[r²SCAN] LiCdAlTe3 (space group Cm, #8): average of the 4 shortest interatomic distances from the Li site = 2.746 Å